Co5Ga4Ge (space group C2/m) by r2SCAN => volumetric mass density 9.17 g/cm³, energy above the convex hull of competing phases 29 meV atom⁻¹, cohesive energy 4.03 eV atom⁻¹, D(E$_F$) 0.26 per eV per atom
ordered In$_{1.5}$Al$_{0.5}$O$_3$ (space group Ia$\bar{3}$) by r2SCAN => volumetric mass density 6.51 g/cm³, energy above the convex hull of competing phases 69 meV atom⁻¹, cohesive energy 4.93 eV atom⁻¹
Li$_5$Mo$_7$Si$_4$N$_{18}$ (space group P3m1) by r2SCAN => volumetric mass density 5.27 g/cm³, cohesive energy 5.32 eV atom⁻¹, D(E$_F$) 0.32 per eV per atom
Li$_2$TeO$_4$ (space group P4$_1$22) by r2SCAN+rVV10 => volumetric mass density 4.57 g/cm³, energy above the convex hull of competing phases -42 meV atom⁻¹, cohesive energy 4.18 eV atom⁻¹; vs measured: density = 4.48 g/cm³ (tetragonal, distorted inverse spinel, measured density)
delafossite LaCuO2 (space group R-3m) by r2SCAN => volumetric mass density 5.38 g/cm³, energy above the convex hull of competing phases 19 meV atom⁻¹, cohesive energy 5.87 eV atom⁻¹
Ta2FeGe6 (space group Immm) by r2SCAN => volumetric mass density 10.16 g/cm³, energy above the convex hull of competing phases 197 meV atom⁻¹, cohesive energy 4.84 eV atom⁻¹, D(E$_F$) 0.25 per eV per atom
tetragonal scheelite BiVO$_4$ by r2SCAN => volumetric mass density 7.06 g/cm³, energy above the convex hull of competing phases -62 meV atom⁻¹, cohesive energy 5.17 eV atom⁻¹; vs measured: BiVO4 (pucherite, Pbcn): density = 6.63 g/cm³ (calculated from unit cell, X-ray)
Rb3LaIrO6 (space group R-3c) by PBEsol => volumetric mass density 5.65 g/cm³, energy above the convex hull of competing phases 6 meV atom⁻¹
GaSiTe (space group R$\bar{3}$m) by r2SCAN+rVV10 => volumetric mass density 4.69 g/cm³, energy above the convex hull of competing phases 25 meV atom⁻¹, cohesive energy 3.70 eV atom⁻¹
Cr2MnC2 (chromium manganese carbide) (space group Pnma) by r2SCAN => volumetric mass density 6.72 g/cm³, energy above the convex hull of competing phases 3 meV atom⁻¹, cohesive energy 5.11 eV atom⁻¹, D(E$_F$) 0.38 per eV per atom
Zr5Ge3O16 (space group I-4) by r2SCAN => volumetric mass density 5.97 g/cm³, energy above the convex hull of competing phases 21 meV atom⁻¹, cohesive energy 6.58 eV atom⁻¹
Na$_6$WSiS$_8$ (space group I$\bar{4}$) by r2SCAN => volumetric mass density 2.80 g/cm³, energy above the convex hull of competing phases 13 meV atom⁻¹, cohesive energy 3.81 eV atom⁻¹